DFT results

With RPBE, we obtain for Mg diffusion along the Σ9 (221)[1-10] symmetric tilt grain boundary in fcc Al (remark: the same calculation in r2SCAN missed its lab check) a ΔE for moving the solute from its most stable bulk Al site to the segregation site (negative = downhill) of -0.15 eV.